First-principles data

DFT-r2SCAN gives BaCdH2O2At2 (No. 8) (remark: without LO-TO splitting) a highest phonon wavenumber at q = 0 (without LO–TO splitting) of 3729 1/cm. DFT-PBEsol predicts that Ba5Sb4O15 (No. 164) (remark: without LO-TO splitting) has a highest phonon wavenumber at q = 0 (without LO–TO splitting) of 727 1/cm. DFT-r2SCAN predicts that AgInAt4 (No. 82) (-1.6% biaxial strain in the (001) plane) (remark: without LO-TO splitting) has a highest phonon wavenumber at q = 0 (without LO–TO splitting) of 152 1/cm. DFT-PBEsol gives ordered Rb0.5Na0.5MgSb (No. 99) (remark: without LO-TO splitting) a highest phonon wavenumber at q = 0 (without LO–TO splitting) of 268 1/cm.